DFT results

With B3LYP-D4/C-PCM with 12 explicit outer waters, we obtain for the [NbO(C2H4NO2)(OH)2(H2O)] species in an aqueous medium (octahedral, singlet, ligand bound by 1 amine N and 1 carboxyl O; ligand, in any protonation state: glycinate) a number of hydrogen bonds accepted from outer-sphere water molecules of 5. With B3LYP-D4/C-PCM with 12 explicit outer waters, we obtain for the [MoO2(C2H4NO2)(OH)(H2O)] species in an aqueous medium (octahedral, singlet, ligand bound by 1 O on N and 1 carbonyl O, protonated at amide N; ligand, in any protonation state: acetohydroxamate) a number of hydrogen bonds accepted from outer-sphere water molecules of 5.